Simulation summary

Q: What does r2SCAN+rVV10 give for a free-standing (101) film of 8 cation layers cut from polar orthorhombic (Pca21) HfO2 (polar axis c, with 2 × (F⁻ added on the positive face and O replaced by F on the negative face) per 36 Å² cell) (remark: not checked against measurements; it may have no barrier to the lower form; only metastable)?
A: The average M–O_3c bond length on the negative polar face is 2.11 Å and the average net Bader charge of O with 3 cation neighbors at the P− surface is -1.31 e.

Task: estimate the r2SCAN+rVV10 result for a Pca2_1 ZrO2 (111) slab in vacuum (3 cation layers) (bulk P along [001], H2O surface density of 4 per 46 Å² on each of the two faces) (remark: not checked against measurements).
Answer: mean bond distance from O to its 3 nearest-neighbor cations at the surface the polarization points toward 2.12 Å, ⟨q_Bader⟩ of O_3c at the positive polar surface -1.32 e, mean bond distance from O to its 4 nearest-neighbor cations at the surface the polarization points toward 2.21 Å, ⟨q_Bader⟩ of O_4c at the positive polar surface -1.34 e, average cation–OH bond length for 1-fold coordinated OH on the positive polar surface 2.14 Å and ⟨q_Bader⟩ for OH coordinated by 1 cation on the positive polar face -0.71 e